Simulation summary

We ran vdW-DF2 on a neutral antimony vacancy defect in Ge2SbSr5 [Fmmm] (32-atom supercell) and found that its density of states N(E) averaged over approximately EF ± 0.4 eV is 0.382 states/eV per atom.